Simulation summary

## AlBa$_{2}$GeP (space group P2$_{1}$/m)
r²SCAN results
average distance from the Ba site to the atoms in its nearest-neighbour shell: 3.399 Å